* TiN(111), with a full layer of O in the places of the next N, and H on one O in three versus methylated amorphous SiO2 (a model of SiOCH), with 2.8 Si-CH3 and 1.4 OH per nm², initial uptake of bis(ethylcyclopentadienyl)ruthenium after the inhibitor butylphosphonic acid (100 Pa; a layer with a one-molecule gap in each cell wherever it stays, which leaves SiOCH with none), precursor at 10 Pa: transition-state theory on optB88-vdW//r2SCAN+rVV10 (no better than guessing on published processes) (remark: r2SCAN+rVV10 missed its lab check on sticking probabilities; first steps on ideal surfaces, not a film's selectivity; one patch of a glass that a learned potential made; the slab may have a lower form; this approach missed its lab check on selectivity; uptake on SiOCH may be too high; uptake on oxidised TiN is rough) lg of the uptake rate on surface-oxidised TiN relative to that on SiOCH, at 250 °C 3.9, lg of the uptake rate on surface-oxidised TiN relative to that on SiOCH, at 350 °C 2.5